Within r2SCAN+rVV10, Ac1 Mg3 P3 [R-3, No. 148] is found to have an Ac 6d orbital occupancy per atom of 2.0, an Ac 5f orbital occupancy per atom of 0.5, a mean energy of the filled actinium 5f states measured from the valence band edge of -2.26 eV, a P 3p orbital occupancy per atom of 4.6 and a mean energy of the filled phosphorus 3p states measured from the valence band edge of -1.56 eV.

Within r2SCAN, La1 Mg2 Ni2 [I4/mmm, No. 139] is found to have a hyperbolic spectral bandwidth Δ(ħω) of 0.00 eV and an average interband dielectric loss factor ε″ over the 800–2500 nm band of 39.